Calculated properties

According to LAK on r²SCAN geometries, ZnTe (F-43m) with Ga on 6.25% of the Zn sites (1.1×10²¹ cm⁻³) (periodic array of neutral dopants, at the undoped r2SCAN+rVV10 lattice, no spin-orbit coupling) (remark: not checked against measurements; its carriers are neither clearly free nor bound) has a mean energy of the minority-spin Ga s level in the conduction band (above the valence band edge) of 2.22 eV, a bottom of the minority-spin Ga s level in the conduction band (above the valence band edge) of 1.92 eV, a top of the minority-spin Ga s level in the conduction band (above the valence band edge) of 2.32 eV, a filling of the minority-spin Ga s level in the conduction band of 0.0 % and a share on Ga of the minority-spin Ga s level in the conduction band of 31 %.